Simulation summary

[hybrid DFT (HSE06)] monoclinic CaGaH₅ (P2₁, #4), +1% biaxial strain in the (001) plane: V/N = 10.8 Å3/atom
[rev-vdW-DF2] monoclinic Pb₂Y (P2₁/m, #11): calculated bandgap energy = 0.00 eV
[DFT (PBEsol)] trigonal Al₃AsNP (P3m1, #156): minimum optical phonon frequency ω_min at the Γ point (imaginary modes negative) = 47.42 cm⁻¹
[PET-OMAD-S+D3(BJ) (machine-learned potential)] orthorhombic AlGa₄In₂N₇ (Imm2, #44): G_VRH = 79.56 GPa, VRH-averaged elastic modulus E = 207.0 GPa, ν (Hill average) = 0.301, estimated Vickers hardness (empirical correlation) = 12.01 GPa, speed of sound (longitudinal, polycrystalline) = 6.710 km s⁻¹, vt (polycrystal) = 3.580 km s⁻¹
[DFT (PBEsol)] orthorhombic BiLi₃Se₄ (Cmmm, #65): ρ = 5.562 g/cc, average nearest-neighbour interatomic distance = 2.744 Å, a-axis lattice constant = 6.321 Å, lattice parameter b = 11.13 Å, c-axis length = 4.630 Å, d_avg (Li site to first-shell neighbours) = 2.757 Å
[r²SCAN+SOC] rhombohedral AuCV₂ (R3m, #160): formation energy per atom = -0.46 eV per atom
[DFT (LDA)] AlIn3O4F4 (P3m1): hole eff. mass (directional harmonic avg.) = 3.599 m_e
[QSGW] ClNa, +2.4% biaxial strain in the (110) plane: calculated direct gap Eg,dir = 9.193 eV; vs lab value: unstrained ClNa (rock salt (B1), Fm-3m): band gap 8.44 eV
[DFT (r2SCAN)] LaSc2In2Ga (I4/mmm): formation energy per atom = -0.57 eV per atom
[r²SCAN+rVV10] monoclinic C₃TaTiV (C2, #5): density of electronic states g(E) within roughly 0.4 eV on either side of the Fermi level = 0.382 states/eV per atom
[revTPSS] cubic Ca₂PdPt (Fm-3m, #225): formation energy per atom = -0.64 eV per atom
[DFT (LDA)] tetragonal Ag₅Zr (P4/mmm, #123): density of electronic states g(E) within roughly 0.4 eV on either side of the Fermi level = 0.468 states/eV per atom
[vdW-DF-cx] orthorhombic GeMg₂O₄ (Fddd, #70) (remark: doubtful: it includes the strain energy of another functional's geometry): formation energy per atom = -2.35 eV per atom
[DFT (PBEsol)] trigonal Al₂C₂MoNb₃ (P3m1, #156): stiffness matrix element C33 = 303.7 GPa, stiffness matrix element C44 = 151.3 GPa, ν (Hill average) = 0.231, speed of sound (longitudinal, polycrystalline) = 7.227 km s⁻¹, vt (polycrystal) = 4.274 km s⁻¹, Debye temperature from elastic constants = 584.9 K
[DFT (r2SCAN)] orthorhombic CuO₂Sr (Cmcm, #63), -2% biaxial strain in the (010) plane: longest O–X distance (X = first-shell neighbor) = 1.929 Å, strain component in the direction normal to (010) = 1.353 %
[SevenNet-0 (machine-learned potential)] cubic AgCa₂In (Fm-3m, #225): K0 = 37 GPa